## W4IrRhAl6 [P-3m1]
HSE06 hybrid DFT results
density of states within about 0.4 eV of the Fermi level: 0.314 states/eV per atom

## CdAl4As2P2S [Pm]
DFT (PBEsol) results
volume: 22 Å³ per atom

## Ru3Ge [Fm-3m], in the unit cell of Fe3Ge
SCAN+rVV10 results
density of states within about 0.2 eV of the Fermi level: 0.941 states/eV per atom
mean Fermi velocity: 3.240 10⁵ m/s
spin polarisation near the Fermi level: 6.19 %
largest spin moment on one atom: 0.888 μB

## V4CrS4 [I4/m]
BLYP results
calculated band gap: 0.0 eV